CdPo in Pnnm, no. 58 by PBEsol → compression modulus 23 GPa
Mn$_7$C in R-3, no. 148 by r²SCAN → E$_f$ 0.01 eV/atom
CrSbO$_3$ in Pnma, no. 62 by r²SCAN+U → maximum altermagnetic spin splitting 0.22 eV, average AM spin splitting 0.045 eV, stabilization energy of the best altermagnetic state over the best non-altermagnetic state 0.7 meV per magnetic atom
RbSiB$_3$ in R-3m, no. 166 by r²SCAN → E$_f$ 0.00 eV/atom